Simulation summary

Be_Ru substitutional defect in amorphous Ru<sub>50</sub>Zr<sub>50</sub>, site-averaged
functional: PBEsol on r2SCAN geometries
remark: not checked against measurements; a learned potential made the glass; sites were chosen for an easy hop of the host's atom
solute–vacancy binding energy for an adjacent Ru vacancy (positive = attraction): -0.17 eV
barrier to jump into a neighbouring Ru vacancy: 1.33 eV